## Ni2SnTe2 (P6_3/mmc), nanosheet, 2 layers thick
PBEsol+DMFT results
maximum PM-phase persistent d-shell moment: 0.075 μ_B
largest instantaneous d-electron local moment: 0.982 μ_B
quasiparticle mass renormalisation: 1.184

## Hf3TiS2Se6 (C2), nanosheet, 1L
TASK results
calculated band gap: 0.87 eV

## Pb7S5Se2 (P-1), neutral lead vacancy defect (Vac_Pb) (site 2 of 4), 28 atoms per supercell, pure elements as reference
PET-OMat-S (machine-learned potential) results
E_form: 1.90 eV

## Nb6AlSn (Pm-3)
r²SCAN results
crystallographic density Dx: 8.111 g cm⁻³
average nearest-neighbor distance ⟨dNN⟩: 2.629 Å
lattice constant a: 5.241 Å
average distance from Al to its 12 nearest neighbors: 2.910 Å
average distance from Sn to its 12 nearest neighbors: 2.950 Å

## Sc2TaNbO8 (P2), neutral niobium self-interstitial (Nb_i), 24 atoms per supercell
GGA-PBEsol results
net spin magnetisation per cell: 1 μ_B
maximum spin magnetic moment on a single atom: 0.505 μ_B

## K3Na3Nb8P5O35 (R32), Cl substituting for O (site 6 of 7), 1 in 35
r²SCAN results
density of states within about 0.4 eV of the Fermi energy: 0.162 states/eV per atom

## Ti5Ta (P2/m)
GGA-PBEsol results
remark: doubtful: it relaxed to a cell whose proportions differ from the given one's by over 8%
mean atomic volume: 16.8 Å³ per atom

## Bi2OS2 (Cmme), Si substituting for S (4-fold site), 1 in 12
DD-r2SCANH results
remark: doubtful: the moment doesn't fit the electron count, so bands are partly filled on this k-mesh
net spin magnetisation per cell: 1 μ_B
maximum spin magnetic moment on a single atom: 0.225 μ_B